MACE-MPA-0 (machine-learned potential) gives BaCa3Rh6Cu2 (space group R3m) an elastic tensor component C44 of 32.57 GPa, a Poisson's ratio (Hill) of 0.324, a longitudinal sound velocity vl (polycrystalline) of 4.413 km s⁻¹, a vt (polycrystal) of 2.251 km s⁻¹ and a Debye temperature from elastic constants of 283.1 K.

Stillinger-Weber (force field) gives CdHgSe2 (space group R3m) an elastic tensor component C44 of 21.84 GPa, a Poisson's ratio (Hill) of 0.299, a longitudinal sound velocity vl (polycrystalline) of 3.486 km s⁻¹, a vt (polycrystal) of 1.867 km s⁻¹ and a Debye temperature from elastic constants of 204.6 K.

MACE-MPA-0 (machine-learned potential) predicts that HfZrCr4 (space group P-3m1) has an elastic tensor component C44 of 35.18 GPa, a Poisson's ratio (Hill) of 0.390, a longitudinal sound velocity vl (polycrystalline) of 5.322 km s⁻¹, a vt (polycrystal) of 2.262 km s⁻¹ and a Debye temperature from elastic constants of 307.4 K.

SevenNet-l3i5 (machine-learned potential) gives Hf3TiC2Se2 (space group P-3m1) an elastic tensor component C44 of 81.03 GPa, a Poisson's ratio (Hill) of 0.288, a longitudinal sound velocity vl (polycrystalline) of 5.138 km s⁻¹, a vt (polycrystal) of 2.804 km s⁻¹ and a Debye temperature from elastic constants of 373.5 K.

SevenNet-0 (machine-learned potential) gives RuNi3Al4 (space group P4/mmm) an elastic tensor component C44 of 63.91 GPa, a Poisson's ratio (Hill) of 0.393, a longitudinal sound velocity vl (polycrystalline) of 6.033 km s⁻¹, a vt (polycrystal) of 2.530 km s⁻¹ and a Debye temperature from elastic constants of 367.5 K.

PET-OMAD-S (machine-learned potential) gives YPd2Al3 (space group P6/mmm) an elastic tensor component C44 of 65.80 GPa, a Poisson's ratio (Hill) of 0.258, a longitudinal sound velocity vl (polycrystalline) of 5.653 km s⁻¹, a vt (polycrystal) of 3.229 km s⁻¹ and a Debye temperature from elastic constants of 413.9 K.

DFT (LDA) gives TiCu2Al (space group Fm-3m) an elastic tensor component C44 of 115.2 GPa, a Poisson's ratio (Hill) of 0.319, a longitudinal sound velocity vl (polycrystalline) of 6.218 km s⁻¹, a vt (polycrystal) of 3.209 km s⁻¹ and a Debye temperature from elastic constants of 457.8 K.

SevenNet-0 (machine-learned potential) predicts that Fe2CoPdNi4 (space group P4/mmm) has an elastic tensor component C44 of 65.99 GPa, a Poisson's ratio (Hill) of 0.385, a longitudinal sound velocity vl (polycrystalline) of 4.975 km s⁻¹, a vt (polycrystal) of 2.153 km s⁻¹ and a Debye temperature from elastic constants of 319.8 K.

MACE-MPA-0 (machine-learned potential) predicts that Y5C (space group R-3m) has an elastic tensor component C44 of 18.87 GPa, a Poisson's ratio (Hill) of 0.281, a longitudinal sound velocity vl (polycrystalline) of 4.278 km s⁻¹, a vt (polycrystal) of 2.362 km s⁻¹ and a Debye temperature from elastic constants of 258.8 K.

PET-OMat-S (machine-learned potential) gives V4CrS4 (space group I4/m) an elastic tensor component C44 of 103.0 GPa, a Poisson's ratio (Hill) of 0.234, a longitudinal sound velocity vl (polycrystalline) of 6.568 km s⁻¹, a vt (polycrystal) of 3.869 km s⁻¹ and a Debye temperature from elastic constants of 529.8 K.

EAM (force field) predicts that Co2Pt3Cu2 (space group R3m) has an elastic tensor component C44 of 47.94 GPa, a Poisson's ratio (Hill) of 0.366, a longitudinal sound velocity vl (polycrystalline) of 4.116 km s⁻¹, a vt (polycrystal) of 1.895 km s⁻¹ and a Debye temperature from elastic constants of 270.2 K.

SevenNet-0 (machine-learned potential) gives Mo4AuGeC2 (space group P-6m2) an elastic tensor component C44 of 53.48 GPa, a Poisson's ratio (Hill) of 0.335, a longitudinal sound velocity vl (polycrystalline) of 4.815 km s⁻¹, a vt (polycrystal) of 2.399 km s⁻¹ and a Debye temperature from elastic constants of 335.1 K.